{"compound": "amorphous InGaZnO4 cooled from the melt at 270 K/ps", "system": "O atom (bonded to 3 In and 1 Zn at 2.07 to 2.17 Å), non-defective cell, melt-quench realization 5", "method": "HSE06 on r²SCAN geometries", "remark": "such values missed their lab check; a learned potential made the glass", "quadrupole coupling C_Q of ¹⁷O [MHz]": 1.77}